Calculated properties

kotoite-type Mn3(BO3)2
functional: r²SCAN
magnetization M: 0.00 μ_B/atom

LuCu6O8I [Fm-3m]
functional: r2SCAN+U
magnetization M: 0.25 μ_B/atom

Mn3FeRh2As3 [Amm2]
functional: r²SCAN
magnetization M: 1.03 μ_B/atom

ThOTe [P4/nmm]
functional: HSEsol
magnetization M: 0.00 μ_B/atom

CdTi2O5 [Cmcm]
functional: HSE
magnetization M: 0.00 μ_B/atom

ScAl(BO3)2 [R-3]
functional: HSE
magnetization M: 0.00 μ_B/atom

Ti8O13 [R-3]
functional: r2SCAN+rVV10
magnetization M: 0.00 μ_B/atom

Zr4Al2S [C2/m]
functional: r2SCAN+rVV10
magnetization M: 0.00 μ_B/atom

PbCu6O2(SeO3)2Cl5 [C2/m]
functional: r2SCAN+U
magnetization M: 0.00 μ_B/atom

Sc2Sn2O7 [C2/m]
functional: r²SCAN
magnetization M: 0.00 μ_B/atom

Mg3ZnS4 [Pmn21]
functional: HSE
magnetization M: 0.00 μ_B/atom

CuAlTe2 [I-42d]
functional: r²SCAN
magnetization M: 0.00 μ_B/atom

BiZn2VO6 [P-1]
functional: r²SCAN
magnetization M: 0.00 μ_B/atom

Pb2In3Br7 [Cmc21]
functional: r²SCAN
magnetization M: 0.00 μ_B/atom

La2Sc2Si2O [I4/mmm]
functional: r²SCAN
magnetization M: 0.23 μ_B/atom

Sc2IrGa [P4/mmm]
functional: r²SCAN
magnetization M: 0.00 μ_B/atom

CsNO3 [Pmmn]
functional: HSE06+D3
magnetization M: 0.00 μ_B/atom

modified pyrochlore RbNiCrF6 [Imma]
functional: r2SCAN+U
remark: the magnetic order is undecided
magnetization M: 0.11 μ_B/atom

LiBa2Ag3Bi4 [P-4m2]
functional: r²SCAN
magnetization M: 0.00 μ_B/atom

Ba2ZnN2 [I4/mmm]
functional: r²SCAN
magnetization M: 0.00 μ_B/atom

La2W2O9 [P-1]
functional: HSE
magnetization M: 0.00 μ_B/atom

SrCaCd2O4 [Cmmm]
functional: r²SCAN
magnetization M: 0.00 μ_B/atom

GdTa4O12 [Pm]
functional: r²SCAN
remark: the magnetic order is undecided
magnetization M: 0.47 μ_B/atom

Ga11Se16 [P-4m2]
functional: r²SCAN
magnetization M: 0.00 μ_B/atom

1T-TiSe2 [P-3m1]
functional: optB86b-vdW
magnetization M: 0.00 μ_B/atom

beta-Zn3As2O6
functional: r²SCAN
magnetization M: 0.00 μ_B/atom

K2Sb3S6 [C2/m]
functional: r2SCAN+rVV10
magnetization M: 0.00 μ_B/atom

Li2BaGeS4 [I-42m]
functional: HSE
magnetization M: 0.00 μ_B/atom

Sc6MgNi2 [Immm]
functional: r²SCAN
magnetization M: 0.00 μ_B/atom

Ag2SnCl6 [Pnnm]
functional: HSE
magnetization M: 0.00 μ_B/atom

Mg3HgTe4 [P-43m]
functional: HSEsol
magnetization M: 0.00 μ_B/atom

Sr4CdTl3 [I4/mmm]
functional: GGA-PBEsol
magnetization M: 0.00 μ_B/atom